First-principles data

When an O atom (bonded to 1 In and 2 Ga; to 2 In and 2 Ga without the defect; 3.65 Å from the defect) at interstitial H (charge -1; as a hydroxyl; nearest metals Ga at 2.6 Å, Zn at 2.6 Å, Ga at 2.7 Å, Zn at 2.7 Å and In at 3.0 Å) in a-InGaZnO4 obtained at a quenching rate of 270 K ps⁻¹ is calculated with r2SCAN (remark: such values missed their lab check; a learned potential made the glass; it may ionize in a larger cell; metals trap two of the electrons, and in HSE06 such forms are almost never as stable as charge +1; includes a lasting rearrangement of the glass), the ¹⁷O C_Q is 5.72 MHz and the ηQ is 0.76.